{"compound": "clean (0001) facet of Ru", "system": "bis(cyclopentadienyl)ruthenium adsorbed on a full inhibitor layer of ethanol (bound by EtOH → C2H5O* + ½ H2; 5.7 per nm²), 1.57 nm² supercell", "method": "transition-state theory on optB88-vdW//r2SCAN+rVV10", "remark": "not checked against measurements; with estimated vibrations", "Arrhenius Ea for molecular desorption at 250 °C [eV]": 0.54, "log10[k_des,mol (s⁻¹)] at 150 °C": 9.9, "log10[k_des,mol (s⁻¹)] at 250 °C": 11.1, "log10[k_des,mol (s⁻¹)] at 350 °C": 11.9}
{"compound": "W(110), with half a layer of O in threefold hollows (2×1)", "system": "bis(ethylcyclopentadienyl)ruthenium adsorbed on a full inhibitor layer of butanethiol (bound by BuSH → C4H9S* + ½ H2; 5.3 per nm²), less one molecule per cell,, 1.70 nm² cell", "method": "transition-state theory on r2SCAN+rVV10", "remark": "not checked against measurements; the reference layer relaxed to a lower form; with estimated vibrations", "Arrhenius Ea for molecular desorption at 250 °C [eV]": 0.67, "log10 of the frequency factor for molecular desorption in s⁻¹ at 250 °C": 18.2, "log10[k_des,mol (s⁻¹)] at 150 °C": 10.3, "log10[k_des,mol (s⁻¹)] at 250 °C": 11.8, "log10[k_des,mol (s⁻¹)] at 350 °C": 12.8}
{"compound": "fluorine-functionalized amorphous HfO2 at a coverage of 6.7 F/nm²", "system": "bis(ethylcyclopentadienyl)ruthenium adsorbed on a full inhibitor layer of aniline (bound by aniline → aniline*; 3.3 per nm²), less one molecule per cell,, 1.19 nm² supercell", "method": "transition-state theory on r2SCAN+rVV10", "remark": "not checked against measurements; one patch of a glass that a learned potential made; the slab has a lower form; with estimated vibrations", "Arrhenius Ea for molecular desorption at 250 °C [eV]": 0.98, "log10 of the frequency factor for molecular desorption in s⁻¹ at 250 °C": 18.2, "log10[k_des,mol (s⁻¹)] at 150 °C": 6.5, "log10[k_des,mol (s⁻¹)] at 250 °C": 8.8, "log10[k_des,mol (s⁻¹)] at 350 °C": 10.3}
{"compound": "silicon (100) surface, 2×1 dimer reconstruction, with one hydrogen atom on each dimer atom", "system": "bis(cyclopentadienyl)nickel adsorbed, 1.18 nm² supercell", "method": "transition-state theory on HSE06-D3(BJ)//r2SCAN+rVV10", "remark": "not checked against measurements", "Arrhenius Ea for molecular desorption at 250 °C [eV]": 0.49, "log10[k_des,mol (s⁻¹)] at 150 °C": 10.2, "log10[k_des,mol (s⁻¹)] at 250 °C": 11.3, "log10[k_des,mol (s⁻¹)] at 350 °C": 12.1, "log10[k_des,mol (s⁻¹)] at 450 °C": 12.6}
{"compound": "amorphous Al2O3 surface bearing 7.2 OH groups per nm²", "system": "MoO2Cl2 adsorbed on a full inhibitor layer of pinacolborane (bound by HBpin + H* → BC6H12O2* + H2; 2.7 per nm²), 1.11 nm² supercell", "method": "transition-state theory on optB88-vdW//r2SCAN+rVV10", "remark": "not checked against measurements; one patch of a glass that a learned potential made; the slab has a lower form; with estimated vibrations", "Arrhenius Ea for molecular desorption at 400 °C [eV]": 0.62, "log10[k_des,mol (s⁻¹)] at 250 °C": 10.4, "log10[k_des,mol (s⁻¹)] at 400 °C": 11.8, "log10[k_des,mol (s⁻¹)] at 550 °C": 12.6}
{"compound": "TiC (100), bare", "system": "tricarbonyl(trimethylenemethane)ruthenium adsorbed on a full inhibitor layer of butanethiol (bound by BuSH → C4H9S* + H*; 2.5 per nm²), 1.21 nm² supercell", "method": "transition-state theory on optB88-vdW//r2SCAN+rVV10", "remark": "not checked against measurements; with estimated vibrations", "Arrhenius Ea for molecular desorption at 250 °C [eV]": 0.69, "log10[k_des,mol (s⁻¹)] at 150 °C": 9.3, "log10[k_des,mol (s⁻¹)] at 250 °C": 10.9, "log10[k_des,mol (s⁻¹)] at 350 °C": 12.0}
{"compound": "disordered RuO2 layer on Ru(0001), with 3.8 OH per nm² (a model of ruthenium's native oxide), carrying the product of O-H* + Mo(NMe2)4 → O-Mo(NMe2)3* + HNMe2", "system": "H2 adsorbed, 1.57 nm² supercell", "method": "transition-state theory on rev-vdW-DF2//r2SCAN+rVV10", "remark": "not checked against measurements; its electronic state is in doubt; one patch of a glass that a learned potential made; the precursor's own reaction is doubtful", "Arrhenius Ea for molecular desorption at 250 °C [eV]": 0.14, "log10[k_des,mol (s⁻¹)] at 150 °C": 10.8, "log10[k_des,mol (s⁻¹)] at 250 °C": 11.2, "log10[k_des,mol (s⁻¹)] at 350 °C": 11.4, "log10[k_des,mol (s⁻¹)] at 450 °C": 11.5}
{"compound": "AlN(0001), with NH2 on three in four of the top Al atoms and NH3 on the rest, carrying the product of N-H* + Ru(EtCp)(NC4H4) → N-Ru(EtCp)* + pyrrole", "system": "H2 adsorbed, 1.00 nm² supercell", "method": "transition-state theory on optB88-vdW//r2SCAN+rVV10", "remark": "not checked against measurements; the polar slab has an unscreened field; the precursor's own reaction is doubtful", "Arrhenius Ea for molecular desorption at 250 °C [eV]": 0.02, "log10[k_des,mol (s⁻¹)] at 150 °C": 12.3, "log10[k_des,mol (s⁻¹)] at 250 °C": 12.4, "log10[k_des,mol (s⁻¹)] at 350 °C": 12.4, "log10[k_des,mol (s⁻¹)] at 450 °C": 12.4}